monoclinic Al4Ni3 (space group C2/m), +1.5% shear strain between [001] and [010] | PBEsol | density of states within about 0.2 eV of the Fermi level: 0.492 states/eV per atom | energy relative to the unstrained cell: 0.463 meV/atom | shear stress: 0.700 GPa
CoAgCu4 (space group Pm) | PBE | density of states within about 0.2 eV of the Fermi level: 0.576 states/eV per atom | spin polarisation near the Fermi level: -49.16 % | largest spin moment on one atom: 1.428 μB
ZrMoSe3Te (space group P3m1), -0.8% biaxial strain in the (0001) plane | optB88-vdW | density of states within about 0.2 eV of the Fermi level: 0.423 states/eV per atom | energy relative to the unstrained cell: 1.385 meV/atom | mean in-plane stress, positive in tension: -0.915 GPa
TaSeS, sheet | r2SCAN+SOC | density of states within about 0.2 eV of the Fermi level: 0.703 states/eV per atom | mean in-plane Young's modulus of the sheet: 105.2 N/m